Relaxed structures from a DFT study of these cases:
- an As vacancy with added H near the interface of pseudomorphic In0.5Ga0.5As on InP(001)
- an As vacancy near the interface of pseudomorphic In0.5Ga0.5As on InP(001)

They can include metastable forms and reference structures, such as a clean host or a free molecule. Learned potentials proposed many of the starting structures, and made any amorphous part.

A periodic cell (As55Ga24HIn72P40), relaxed in r2SCAN:
192
Lattice="11.8138 0 0 0 11.8138 0 0 0 35.5036" pbc="T T T"
As 4.366 1.564 0.77
As 10.274 1.564 0.774
As 1.525 4.33 0.772
As 7.432 4.33 0.774
As 4.367 7.47 0.774
As 10.274 7.47 0.77
As 1.525 10.238 0.774
As 7.432 10.237 0.772
Ga 2.947 2.949 2.247
Ga 8.854 2.949 2.248
In 5.902 5.903 2.215
In 11.808 5.902 2.211
Ga 2.948 8.856 2.249
Ga 8.855 8.855 2.246
In 5.9 11.81 2.209
In 11.808 11.81 2.215
As 1.597 1.457 3.696
As 7.501 1.455 3.693
As 4.298 4.444 3.694
As 10.205 4.445 3.695
As 1.595 7.363 3.693
As 7.505 7.365 3.696
As 10.204 10.35 3.694
As 4.3 10.353 3.694
In 5.902 2.951 5.146
In 11.809 2.954 5.148
In 5.906 8.864 5.148
In 11.809 8.858 5.146
Ga 2.949 -0.001 5.174
Ga 2.948 5.906 5.171
Ga 8.856 5.905 5.175
Ga 8.852 11.811 5.171
As 4.315 1.477 6.628
As 10.215 1.475 6.62
As 1.583 4.432 6.627
As 7.489 4.428 6.625
As 4.315 7.388 6.619
As 10.22 7.386 6.628
As 1.583 10.336 6.625
As 7.491 10.34 6.635
In 5.903 0.007 8.114
In 11.803 0 8.096
Ga 8.854 2.95 8.082
Ga 2.95 2.956 8.084
In 5.903 5.913 8.095
In 11.811 5.912 8.106
Ga 2.954 8.862 8.08
Ga 8.86 8.862 8.092
As 1.582 1.488 9.547
As 10.213 4.415 9.55
As 7.499 1.495 9.572
As 4.306 4.434 9.553
As 1.602 7.396 9.556
As 7.497 7.393 9.557
As 4.304 10.331 9.561
As 10.22 10.332 9.567
Ga 2.935 0.007 11.007
Ga 8.855 0 11.026
In 0 2.959 11.034
In 5.911 2.988 11.041
Ga 2.953 5.912 11.021
Ga 8.859 5.9 11.002
In 0.023 8.874 11.038
In 5.907 8.866 11.039
As 4.277 1.506 12.454
As 10.227 1.473 12.493
As 1.585 4.453 12.498
As 7.489 4.483 12.512
As 10.258 7.337 12.452
As 4.315 7.371 12.498
As 7.496 10.349 12.494
As 1.603 10.362 12.514
In 5.853 0.039 13.916
Ga 8.861 2.972 13.925
Ga 8.899 8.81 13.873
In 0.003 0.021 14.001
Ga 2.941 2.976 13.952
In 0.011 5.907 14.012
In 5.892 5.941 14.035
Ga 2.972 8.857 13.958
As 7.478 1.507 15.353
As 10.202 4.414 15.446
As 7.527 7.463 15.425
As 4.348 10.318 15.422
As 10.206 10.275 15.362
As 1.61 1.51 15.456
As 4.307 4.405 15.459
As 1.601 7.426 15.451
Ga 8.512 11.505 16.716
In 5.936 2.932 16.914
In 11.73 2.877 16.944
Ga 8.84 5.941 16.861
Ga 3.039 5.999 16.892
In 11.791 8.89 16.924
In 6.431 9.434 16.854
Ga 2.988 11.793 16.85
As 10.077 1.184 18.229
As 4.6 7.519 18.181
As 1.539 4.524 18.313
As 7.448 4.531 18.34
As 1.55 10.438 18.338
As 4.497 1.255 18.362
As 10.163 7.403 18.38
H 7.345 10.259 19.677
In 8.867 2.892 19.83
In 3.005 8.808 19.818
In 11.753 0.006 19.874
In 2.981 2.905 19.864
In 11.779 5.923 19.92
In 5.852 5.955 19.864
In 8.734 8.906 20.08
In 5.984 11.658 20.079
P 1.445 1.476 21.347
P 4.434 4.409 21.347
P 7.4 1.48 21.402
P 10.329 4.372 21.351
P 1.483 7.397 21.35
P 4.388 10.25 21.44
P 10.35 10.331 21.419
P 7.317 7.331 21.457
In 2.939 5.882 22.825
In 2.912 11.807 22.844
In 8.872 0.003 22.895
In 0.002 2.944 22.863
In 5.885 2.947 22.864
In 8.863 5.846 22.856
In 0.013 8.828 22.876
In 5.873 8.819 22.944
P 4.406 1.458 24.325
P 1.474 4.422 24.334
P 7.375 4.4 24.349
P 10.329 7.349 24.328
P 1.466 10.326 24.349
P 10.346 1.476 24.36
P 4.388 7.332 24.37
P 7.38 10.328 24.351
In 2.944 2.939 25.818
In 8.853 2.935 25.838
In 5.897 5.877 25.831
In 11.808 5.889 25.82
In 2.935 8.842 25.834
In 8.858 8.837 25.817
In 5.891 11.804 25.817
In 11.807 11.798 25.835
P 1.472 1.464 27.302
P 7.369 1.457 27.301
P 4.419 4.407 27.306
P 10.332 4.419 27.303
P 1.459 7.365 27.307
P 7.376 7.364 27.294
P 4.421 10.325 27.296
P 10.328 10.318 27.299
In 5.898 2.935 28.784
In 11.807 2.94 28.78
In 2.945 5.891 28.782
In 8.853 5.895 28.783
In 5.901 8.847 28.772
In 11.802 8.846 28.784
In 2.947 11.801 28.783
In 8.849 11.794 28.78
P 4.417 1.47 30.261
P 10.321 1.47 30.251
P 1.474 4.409 30.258
P 7.381 4.409 30.255
P 4.418 7.38 30.251
P 10.321 7.379 30.26
P 1.474 10.316 30.255
P 7.379 10.313 30.256
In 5.899 5.897 31.713
In 11.806 5.896 31.717
In 5.9 11.8 31.717
In 11.805 11.803 31.713
In 2.946 2.942 31.758
In 8.854 2.941 31.754
In 2.947 8.849 31.754
In 8.851 8.849 31.759
P 1.461 1.443 33.213
P 7.371 1.443 33.213
P 4.429 4.445 33.212
P 10.335 4.442 33.212
P 7.368 7.349 33.214
P 1.464 7.351 33.212
P 4.428 10.349 33.214
P 10.335 10.352 33.213
In 5.901 2.946 34.668
In 11.807 2.945 34.669
In 2.947 5.899 34.721
In 8.853 5.897 34.721
In 5.899 8.851 34.669
In 11.808 8.853 34.668
In 2.945 11.805 34.721
In 8.854 11.806 34.722

A periodic cell (As55Ga24HIn72P40, charge -1, net moment 1 μB), relaxed in r2SCAN:
192
Lattice="11.8138 0 0 0 11.8138 0 0 0 35.5036" pbc="T T T"
As 4.369 1.567 0.768
As 10.277 1.567 0.77
As 1.528 4.334 0.769
As 7.435 4.335 0.77
As 4.37 7.473 0.771
As 10.277 7.473 0.768
As 1.528 10.242 0.77
As 7.435 10.241 0.769
In 5.902 -0.001 2.212
In 11.811 -0.001 2.215
Ga 2.95 2.952 2.247
Ga 8.856 2.953 2.247
In 5.904 5.906 2.216
In 11.809 5.905 2.213
Ga 2.95 8.86 2.247
Ga 8.857 8.858 2.246
As 1.598 1.462 3.693
As 7.503 1.462 3.689
As 4.3 4.446 3.691
As 10.206 4.447 3.692
As 1.597 7.368 3.69
As 7.506 7.369 3.693
As 4.3 10.355 3.692
As 10.207 10.353 3.691
Ga 2.95 0.002 5.177
Ga 8.854 0.002 5.171
In 5.903 2.955 5.152
In 11.809 2.956 5.153
Ga 2.949 5.909 5.172
Ga 8.856 5.909 5.178
In 5.905 8.867 5.152
In 11.81 8.862 5.152
As 4.315 1.479 6.627
As 10.216 1.476 6.62
As 1.583 4.438 6.624
As 7.489 4.434 6.626
As 4.314 7.387 6.618
As 10.22 7.388 6.626
As 1.583 10.341 6.625
As 7.49 10.348 6.626
In 5.904 0.009 8.119
In 11.802 0.003 8.108
Ga 2.949 2.96 8.087
Ga 8.854 2.952 8.088
In 5.901 5.916 8.107
In 11.81 5.914 8.113
Ga 2.953 8.864 8.086
Ga 8.856 8.87 8.09
As 1.584 1.495 9.548
As 7.498 1.498 9.572
As 4.304 4.431 9.555
As 10.212 4.419 9.552
As 1.597 7.401 9.558
As 7.495 7.405 9.553
As 4.306 10.33 9.558
As 10.212 10.334 9.565
Ga 2.936 0.006 11.01
Ga 8.851 0.002 11.036
In 11.809 2.959 11.046
Ga 2.952 5.915 11.028
Ga 8.852 5.908 11.007
In 0.01 8.875 11.05
In 5.907 2.985 11.055
In 5.906 8.871 11.053
As 4.287 1.486 12.463
As 10.221 1.475 12.498
As 1.582 4.456 12.499
As 7.483 4.493 12.506
As 10.243 7.343 12.463
As 4.312 7.373 12.5
As 1.591 10.371 12.504
As 7.494 10.355 12.504
Ga 2.943 2.966 13.948
Ga 8.841 2.973 13.93
Ga 8.888 8.817 13.907
In 5.859 0.03 13.965
In 11.803 0.011 14.014
In 0 5.908 14.02
In 5.902 5.955 14.048
Ga 2.967 8.876 13.954
As 7.508 1.495 15.375
As 4.298 4.406 15.446
As 10.199 4.408 15.448
As 1.603 7.424 15.442
As 4.359 10.278 15.438
As 10.181 10.299 15.385
As 1.599 1.518 15.453
As 7.486 7.5 15.456
Ga 8.824 5.956 16.835
Ga 2.991 11.783 16.817
In 5.943 2.936 16.885
Ga 3.012 5.971 16.901
In 11.79 8.9 16.897
Ga 8.475 11.481 16.855
In 11.732 2.884 16.973
In 6.35 9.386 17.064
As 10.101 1.208 18.238
As 4.546 7.466 18.187
As 4.497 1.26 18.336
As 1.534 4.518 18.316
As 7.452 4.533 18.33
As 1.552 10.442 18.328
As 10.169 7.405 18.363
In 2.992 2.903 19.848
In 8.883 2.904 19.822
In 2.993 8.806 19.809
H 7.451 10.326 19.768
In 11.771 0.025 19.867
In 5.853 5.944 19.857
In 11.777 5.929 19.907
In 6.01 11.645 20.016
In 8.761 8.918 20.066
P 1.466 1.479 21.353
P 7.4 1.483 21.383
P 4.441 4.401 21.351
P 10.335 4.384 21.357
P 7.329 7.336 21.439
P 1.481 7.396 21.355
P 4.404 10.254 21.412
P 10.38 10.336 21.423
In 2.946 5.882 22.813
In 8.866 5.857 22.848
In 2.937 11.804 22.829
In 8.877 0.007 22.866
In 0.011 2.947 22.852
In 5.898 2.942 22.853
In 0.026 8.834 22.878
In 5.882 8.823 22.917
P 4.419 1.458 24.327
P 1.482 4.424 24.334
P 7.382 4.404 24.346
P 10.335 7.355 24.332
P 1.486 10.33 24.349
P 7.388 10.331 24.339
P 10.351 1.476 24.35
P 4.399 7.337 24.359
In 2.952 2.94 25.808
In 8.862 2.938 25.825
In 0 5.891 25.812
In 5.903 5.881 25.819
In 2.948 8.843 25.826
In 8.862 8.844 25.807
In 0.002 11.802 25.819
In 5.903 11.803 25.807
P 1.478 1.466 27.298
P 7.378 1.46 27.298
P 4.426 4.41 27.301
P 10.338 4.421 27.3
P 1.467 7.368 27.303
P 7.381 7.368 27.29
P 4.432 10.326 27.296
P 10.335 10.323 27.294
In 0 2.942 28.773
In 5.905 2.938 28.775
In 2.951 5.893 28.775
In 8.858 5.898 28.774
In 5.908 8.848 28.768
In 11.808 8.849 28.774
In 2.954 11.802 28.774
In 8.857 11.798 28.773
P 10.328 1.474 30.25
P 4.423 7.382 30.249
P 4.422 1.473 30.256
P 1.479 4.412 30.255
P 7.386 4.412 30.251
P 10.326 7.383 30.255
P 1.479 10.319 30.251
P 7.386 10.317 30.253
In 8.858 2.945 31.749
In 5.904 5.899 31.709
In 11.811 5.899 31.711
In 2.952 8.852 31.749
In 5.906 11.803 31.712
In 11.811 11.805 31.709
In 2.951 2.945 31.753
In 8.857 8.852 31.754
P 1.466 1.446 33.209
P 7.375 1.447 33.209
P 4.433 4.448 33.209
P 10.339 4.446 33.209
P 1.468 7.354 33.209
P 7.373 7.353 33.21
P 4.432 10.352 33.21
P 10.34 10.355 33.21
In 5.905 2.949 34.666
In 11.811 2.948 34.666
In 2.951 5.902 34.719
In 8.857 5.901 34.718
In 5.904 8.854 34.667
In 11.812 8.855 34.666
In 2.95 11.808 34.718
In 8.858 11.809 34.72

A periodic cell (As55Ga24HIn72P40, charge -2), relaxed in r2SCAN:
192
Lattice="11.8138 0 0 0 11.8138 0 0 0 35.5036" pbc="T T T"
As 4.367 1.57 0.766
As 10.274 1.571 0.767
As 1.525 4.338 0.767
As 7.432 4.34 0.767
As 4.368 7.477 0.768
As 10.274 7.476 0.767
As 1.527 10.246 0.767
As 7.433 10.245 0.767
In 5.902 0.006 2.214
In 11.81 0.007 2.215
Ga 2.947 2.959 2.247
Ga 8.855 2.962 2.246
In 5.903 5.914 2.217
In 11.808 5.912 2.215
Ga 2.949 8.867 2.247
Ga 8.855 8.867 2.247
As 1.592 1.475 3.695
As 7.499 1.477 3.689
As 4.295 4.458 3.691
As 10.201 4.459 3.694
As 1.592 7.381 3.69
As 7.499 7.384 3.697
As 4.295 10.367 3.693
As 10.203 10.365 3.691
Ga 2.945 0.018 5.183
Ga 8.851 0.021 5.173
In 5.899 2.972 5.157
In 11.804 2.971 5.162
Ga 2.943 5.924 5.176
Ga 8.852 5.926 5.184
In 5.9 8.885 5.163
In 11.807 8.877 5.157
As 4.307 1.5 6.63
As 10.208 1.496 6.628
As 1.573 4.461 6.629
As 7.481 4.456 6.63
As 4.303 7.405 6.622
As 10.213 7.409 6.631
As 1.575 10.362 6.63
As 7.484 10.378 6.629
In 5.902 0.043 8.132
In 11.797 0.024 8.122
Ga 2.941 2.985 8.096
Ga 8.844 2.979 8.102
In 5.894 5.942 8.12
In 11.802 5.938 8.128
Ga 2.943 8.885 8.098
Ga 8.848 8.899 8.096
As 1.578 1.522 9.555
As 7.481 1.542 9.591
As 4.292 4.461 9.562
As 10.197 4.45 9.563
As 1.578 7.434 9.574
As 7.485 7.443 9.554
As 4.306 10.353 9.555
As 10.199 10.362 9.575
Ga 2.94 0.03 11.014
Ga 2.942 5.948 11.043
Ga 8.835 5.951 11.022
Ga 8.839 0.038 11.053
In 5.894 3.037 11.091
In 11.794 2.983 11.057
In 5.904 8.908 11.07
In 11.797 8.902 11.082
As 4.286 1.507 12.471
As 10.197 1.515 12.508
As 1.564 4.49 12.498
As 7.458 4.572 12.534
As 4.31 7.409 12.508
As 10.203 7.38 12.499
As 1.588 10.404 12.498
As 7.488 10.391 12.523
Ga 2.931 2.993 13.94
Ga 8.801 3.022 13.943
In 11.788 0.034 14.01
In 5.879 0.08 14.001
In 11.792 5.937 14.034
Ga 2.955 8.908 13.958
Ga 8.868 8.872 13.976
In 5.904 6.054 14.119
As 7.539 1.526 15.407
As 1.557 1.57 15.429
As 4.289 4.435 15.424
As 1.603 7.438 15.439
As 4.324 10.338 15.425
As 10.194 10.344 15.41
As 10.165 4.453 15.459
As 7.439 7.633 15.594
Ga 2.961 0.047 16.802
In 5.92 2.958 16.869
Ga 2.969 5.938 16.897
Ga 8.8 5.994 16.876
In 11.803 8.923 16.897
In 11.706 2.917 16.984
Ga 8.474 11.482 16.958
In 6.099 9.45 17.259
As 4.463 7.383 18.219
As 10.146 1.224 18.251
As 4.45 1.32 18.313
As 1.517 4.514 18.323
As 7.455 4.517 18.338
As 1.58 10.446 18.326
As 10.221 7.389 18.369
In 5.98 11.288 19.589
H 7.813 10.285 19.705
In 8.84 2.834 19.843
In 2.991 2.913 19.842
In 2.965 8.774 19.847
In 11.803 0.017 19.875
In 5.873 5.929 19.868
In 11.765 5.891 19.92
In 8.9 8.894 20.1
P 7.297 1.274 21.199
P 1.495 1.471 21.363
P 10.315 4.335 21.355
P 4.467 4.371 21.355
P 1.473 7.34 21.382
P 7.376 7.327 21.426
P 4.428 10.229 21.377
P 10.485 10.315 21.482
In 5.938 2.811 22.746
In 0.009 2.915 22.845
In 2.971 5.841 22.815
In 8.863 5.819 22.842
In 2.976 11.768 22.801
In 8.848 11.793 22.775
In 0.078 8.799 22.927
In 5.897 8.802 22.88
P 4.441 1.427 24.313
P 10.329 1.431 24.315
P 7.373 4.322 24.295
P 1.486 4.392 24.332
P 4.423 7.312 24.348
P 10.339 7.319 24.336
P 7.402 10.306 24.318
P 1.534 10.313 24.369
In 2.967 2.907 25.785
In 8.869 2.905 25.795
In 5.918 5.823 25.775
In 0.01 5.863 25.807
In 2.984 8.815 25.827
In 8.865 8.819 25.787
In -0.001 11.775 25.787
In 5.921 11.773 25.785
P 1.479 1.44 27.28
P 7.387 1.436 27.29
P 4.434 4.384 27.29
P 10.34 4.39 27.29
P 1.48 7.346 27.297
P 7.383 7.328 27.266
P 4.456 10.306 27.299
P 10.34 10.3 27.283
In 0.009 2.919 28.756
In 5.914 2.915 28.759
In 2.963 5.87 28.761
In 8.865 5.875 28.755
In 0.004 8.831 28.758
In 5.926 8.816 28.753
In 2.959 11.783 28.755
In 8.866 11.778 28.759
P 4.425 1.457 30.247
P 10.334 1.458 30.244
P 1.484 4.395 30.246
P 7.39 4.396 30.244
P 4.429 7.364 30.244
P 10.331 7.366 30.244
P 1.484 10.305 30.244
P 7.394 10.296 30.246
In 2.957 2.932 31.742
In 8.864 2.933 31.739
In 0.003 5.886 31.699
In 5.911 5.885 31.701
In 2.958 8.839 31.738
In 8.866 8.838 31.745
In 0.004 11.793 31.701
In 5.911 11.788 31.698
P 1.468 1.44 33.205
P 7.375 1.438 33.202
P 4.434 4.44 33.205
P 10.341 4.44 33.203
P 1.469 7.347 33.203
P 7.375 7.346 33.206
P 4.434 10.345 33.204
P 10.343 10.347 33.206
In 0 2.945 34.661
In 5.908 2.944 34.661
In 2.954 5.899 34.714
In 8.861 5.898 34.713
In 0.002 8.851 34.663
In 5.907 8.851 34.662
In 2.954 11.805 34.712
In 8.861 11.806 34.714

A periodic cell (As55Ga24HIn72P40, charge +2), relaxed in r2SCAN:
192
Lattice="11.8138 0 0 0 11.8138 0 0 0 35.5036" pbc="T T T"
As 4.373 1.569 0.768
As 10.28 1.569 0.767
As 1.532 4.334 0.768
As 7.438 4.335 0.769
As 4.373 7.475 0.768
As 10.279 7.476 0.768
As 1.531 10.241 0.769
As 7.438 10.241 0.768
In 0.005 0.005 2.202
In 5.912 0.003 2.201
Ga 2.957 2.956 2.238
Ga 8.865 2.956 2.237
In 0.005 5.91 2.201
In 5.912 5.911 2.203
Ga 2.958 8.863 2.238
Ga 8.864 8.864 2.238
As 1.609 1.462 3.688
As 7.517 1.461 3.686
As 4.311 4.452 3.686
As 10.219 4.452 3.687
As 1.61 7.367 3.686
As 7.516 7.37 3.688
As 4.314 10.358 3.688
As 10.217 10.36 3.686
In 0.014 2.963 5.13
In 5.919 2.961 5.125
In 0.012 8.869 5.124
In 5.921 8.87 5.133
Ga 2.967 0.006 5.157
Ga 8.874 0.009 5.158
Ga 2.965 5.913 5.158
Ga 8.873 5.915 5.157
As 4.334 1.488 6.614
As 10.241 1.488 6.617
As 1.605 4.435 6.62
As 7.51 4.435 6.612
As 4.332 7.393 6.616
As 10.243 7.394 6.614
As 1.604 10.34 6.612
As 7.515 10.346 6.621
In 0.024 0.012 8.074
In 5.927 0.016 8.079
Ga 2.977 2.964 8.065
Ga 8.88 2.969 8.06
In 0.022 5.923 8.078
In 5.925 5.914 8.074
Ga 2.97 8.87 8.062
Ga 8.889 8.875 8.063
As 1.624 1.488 9.545
As 7.525 1.503 9.546
As 10.238 4.441 9.543
As 7.525 7.404 9.533
As 4.329 10.344 9.541
As 4.334 4.435 9.551
As 1.622 7.4 9.553
As 10.257 10.339 9.552
Ga 2.985 0.013 10.993
Ga 8.895 0.02 10.971
In 0.035 2.975 10.991
In 5.934 2.973 11.015
Ga 2.98 5.918 10.997
Ga 8.888 5.938 10.975
In 0.047 8.879 11.025
In 5.923 8.865 10.992
As 7.517 10.369 12.444
As 4.346 1.473 12.483
As 10.262 1.48 12.458
As 1.618 4.453 12.478
As 7.513 4.499 12.469
As 4.35 7.385 12.487
As 10.252 7.388 12.476
As 1.665 10.348 12.51
Ga 8.914 3.019 13.838
In 0.061 0.028 13.93
Ga 2.981 2.963 13.903
Ga 8.858 8.88 13.859
In 5.928 11.796 13.94
In 0.037 5.928 13.952
In 5.921 5.936 13.99
Ga 3.036 8.86 13.965
As 7.504 1.583 15.326
As 1.646 1.506 15.416
As 4.325 4.404 15.416
As 10.252 4.409 15.389
As 1.627 7.427 15.418
As 7.558 7.452 15.427
As 10.254 10.288 15.377
As 4.435 10.303 15.511
Ga 9.189 0.32 16.482
Ga 2.966 5.909 16.831
Ga 8.904 5.908 16.806
Ga 2.98 11.793 16.835
In 0.042 2.973 16.885
In 5.958 3.007 16.916
In 0.041 8.871 16.926
In 6.01 8.801 17.05
As 4.411 1.375 18.294
As 10.278 1.395 18.336
As 1.54 4.548 18.339
As 7.458 4.591 18.329
As 10.26 7.31 18.31
As 1.559 10.453 18.337
As 4.361 7.268 18.369
H 7.307 9.479 18.517
In 8.692 8.773 19.822
In 2.923 2.934 19.895
In 8.828 2.99 19.863
In 2.912 8.834 19.891
In 11.787 11.77 19.939
In 5.858 5.864 19.982
In 11.78 5.908 19.956
In 5.648 0.168 20.204
P 10.203 10.284 21.28
P 1.433 1.472 21.377
P 7.396 1.497 21.391
P 4.394 4.367 21.41
P 10.322 4.389 21.386
P 1.435 7.398 21.395
P 7.316 7.369 21.419
P 4.377 10.247 21.449
In 11.717 8.846 22.845
In 5.873 2.942 22.931
In 11.792 2.936 22.902
In 2.915 5.891 22.873
In 8.844 5.881 22.87
In 2.879 11.804 22.903
In 8.843 11.776 22.878
In 5.895 8.83 22.962
P 10.306 1.45 24.337
P 1.451 4.42 24.349
P 10.295 7.365 24.342
P 1.396 10.31 24.322
P 4.391 1.444 24.352
P 7.366 4.421 24.351
P 4.384 7.351 24.361
P 7.367 10.336 24.367
In 2.925 2.942 25.844
In 8.837 2.932 25.84
In 5.878 5.888 25.85
In 11.786 5.896 25.836
In 2.899 8.846 25.828
In 11.778 11.8 25.845
In 8.837 8.844 25.853
In 5.875 11.8 25.856
P 1.449 1.46 27.298
P 7.357 1.464 27.305
P 4.406 4.412 27.306
P 10.313 4.417 27.295
P 1.443 7.369 27.303
P 7.356 7.367 27.304
P 4.388 10.318 27.291
P 10.313 10.323 27.309
In 5.887 2.943 28.796
In 11.792 2.945 28.787
In 2.931 5.898 28.792
In 8.84 5.894 28.792
In 5.876 8.849 28.785
In 11.793 8.85 28.797
In 2.93 11.803 28.792
In 8.838 11.804 28.797
P 4.405 1.472 30.255
P 10.313 1.476 30.254
P 1.463 4.411 30.253
P 7.372 4.412 30.257
P 4.404 7.381 30.255
P 10.312 7.379 30.256
P 1.464 10.319 30.258
P 7.364 10.316 30.251
In 5.894 5.902 31.719
In 11.801 5.901 31.72
In 5.892 11.807 31.72
In 11.8 11.809 31.72
In 2.94 2.947 31.76
In 8.848 2.948 31.762
In 2.94 8.855 31.762
In 8.843 8.854 31.758
P 1.46 1.447 33.211
P 7.367 1.447 33.21
P 4.425 4.447 33.209
P 10.333 4.448 33.211
P 1.46 7.353 33.211
P 7.366 7.354 33.211
P 4.425 10.354 33.212
P 10.33 10.354 33.208
In 2.948 -0.001 34.72
In 5.902 2.953 34.665
In 11.809 2.953 34.665
In 2.949 5.905 34.719
In 8.855 5.906 34.719
In 5.902 8.859 34.666
In 11.808 8.86 34.664
In 8.855 11.812 34.718

A periodic cell (As55Ga24HIn72P40, charge +2), relaxed in r2SCAN:
192
Lattice="11.8138 0 0 0 11.8138 0 0 0 35.5036" pbc="T T T"
As 4.371 1.572 0.763
As 10.278 1.572 0.762
As 1.53 4.337 0.763
As 7.436 4.337 0.764
As 4.371 7.479 0.763
As 10.277 7.479 0.764
As 1.53 10.244 0.764
As 7.437 10.244 0.763
In 0.002 0.008 2.196
In 5.909 0.007 2.196
Ga 2.954 2.961 2.233
Ga 8.862 2.961 2.233
In 0.002 5.914 2.196
In 5.909 5.915 2.197
Ga 2.955 8.867 2.234
Ga 8.861 8.868 2.234
As 1.602 1.47 3.683
As 7.51 1.47 3.68
As 4.303 4.461 3.681
As 10.211 4.461 3.681
As 1.602 7.376 3.681
As 7.508 7.379 3.684
As 4.305 10.367 3.682
As 10.21 10.369 3.681
In 0.004 2.973 5.124
In 5.911 2.97 5.119
In 0.004 8.878 5.119
In 5.91 8.88 5.128
Ga 2.958 0.017 5.152
Ga 8.864 0.02 5.153
Ga 2.956 5.923 5.153
Ga 8.864 5.925 5.152
As 4.321 1.502 6.609
As 10.226 1.503 6.613
As 1.591 4.449 6.614
As 7.497 4.449 6.607
As 4.318 7.408 6.612
As 10.229 7.409 6.609
As 1.591 10.354 6.607
As 7.498 10.363 6.615
In 0.01 0.027 8.067
In 5.914 0.036 8.077
Ga 2.963 2.98 8.058
Ga 8.865 2.985 8.058
In 0.007 5.938 8.074
In 5.911 5.93 8.067
Ga 2.954 8.886 8.059
Ga 8.869 8.89 8.055
As 1.605 1.508 9.537
As 7.503 1.531 9.549
As 4.315 4.457 9.543
As 10.219 4.461 9.541
As 7.507 7.421 9.529
As 4.314 10.362 9.535
As 10.229 10.363 9.54
As 1.6 7.42 9.55
Ga 2.968 0.035 10.982
Ga 8.872 0.044 10.968
In 0.017 2.995 10.985
In 5.916 3.011 11.02
Ga 2.962 5.939 10.991
Ga 8.866 5.956 10.977
In 0.007 8.896 11.012
In 5.906 8.885 10.987
As 7.503 10.384 12.441
As 4.326 1.501 12.471
As 10.232 1.512 12.454
As 1.596 4.478 12.47
As 7.485 4.543 12.489
As 4.331 7.406 12.48
As 10.222 7.409 12.482
As 1.622 10.373 12.48
Ga 8.887 3.048 13.843
In 5.912 0.009 13.919
In 0.035 0.057 13.913
Ga 2.965 2.993 13.892
In 0.01 5.945 13.948
Ga 2.979 8.876 13.922
Ga 8.832 8.898 13.877
In 5.913 6.005 14.025
As 7.493 1.593 15.325
As 1.603 1.552 15.393
As 4.318 4.429 15.405
As 10.209 4.456 15.399
As 1.609 7.437 15.409
As 10.249 10.304 15.372
As 4.339 10.352 15.427
As 7.506 7.556 15.51
Ga 9.183 0.332 16.478
Ga 2.955 0.043 16.799
Ga 2.959 5.924 16.824
Ga 8.839 5.938 16.828
In 0.011 3.009 16.879
In 5.921 2.999 16.907
In 0.057 8.912 16.919
In 5.864 8.969 17.054
As 4.403 1.362 18.29
As 10.294 1.387 18.329
As 1.566 4.528 18.331
As 7.466 4.546 18.329
As 10.294 7.306 18.294
As 1.607 10.447 18.329
As 4.361 7.277 18.357
H 6.509 10.255 18.48
In 5.827 11.64 19.845
In 2.964 2.914 19.894
In 8.823 2.93 19.882
In 5.883 5.859 19.937
In 11.81 5.862 19.949
In 2.919 8.803 19.923
In 0.035 11.778 19.909
In 9.058 8.571 20.171
P 7.356 1.345 21.262
P 1.461 1.473 21.377
P 4.434 4.362 21.389
P 10.323 4.362 21.377
P 1.442 7.358 21.408
P 4.414 10.243 21.403
P 10.354 10.324 21.395
P 7.319 7.333 21.451
In 5.901 2.843 22.833
In 11.806 2.923 22.898
In 8.859 5.822 22.905
In 2.948 5.861 22.869
In 0.003 8.818 22.932
In 2.94 11.791 22.857
In 8.829 11.789 22.872
In 5.886 8.842 22.957
P 4.421 1.425 24.335
P 10.319 1.436 24.331
P 7.359 4.339 24.317
P 1.471 4.401 24.344
P 10.314 7.337 24.349
P 1.48 10.318 24.345
P 4.409 7.33 24.355
P 7.387 10.317 24.363
In 2.95 2.92 25.83
In 8.854 2.91 25.841
In 5.899 5.845 25.822
In 11.81 5.873 25.841
In 2.944 8.826 25.846
In 5.896 11.786 25.849
In 11.801 11.785 25.834
In 8.854 8.823 25.852
P 1.468 1.447 27.29
P 7.373 1.446 27.305
P 4.422 4.393 27.297
P 10.327 4.399 27.293
P 7.368 7.335 27.285
P 1.464 7.354 27.301
P 4.421 10.307 27.3
P 10.332 10.309 27.299
In 5.902 2.928 28.792
In 11.81 2.928 28.782
In 2.95 5.88 28.787
In 8.855 5.879 28.788
In 5.902 8.825 28.78
In 11.809 8.837 28.791
In 2.945 11.79 28.788
In 8.856 11.787 28.792
P 10.326 1.465 30.249
P 1.475 4.4 30.248
P 10.322 7.37 30.249
P 7.38 10.301 30.246
P 4.416 1.463 30.251
P 7.382 4.401 30.253
P 4.417 7.369 30.25
P 1.476 10.309 30.253
In 5.904 5.892 31.716
In 11.811 5.891 31.713
In 5.904 11.795 31.712
In 11.811 11.8 31.716
In 2.95 2.938 31.756
In 8.859 2.938 31.757
In 2.951 8.845 31.756
In 8.857 8.844 31.757
P 1.466 1.443 33.207
P 7.372 1.44 33.203
P 4.431 4.443 33.206
P 10.338 4.443 33.206
P 1.465 7.349 33.205
P 7.372 7.349 33.207
P 4.431 10.349 33.206
P 10.338 10.35 33.205
In 0 2.949 34.66
In 5.907 2.948 34.659
In 2.953 5.902 34.714
In 8.86 5.902 34.715
In 0 8.856 34.66
In 5.907 8.855 34.661
In 2.954 11.809 34.714
In 8.86 11.809 34.714
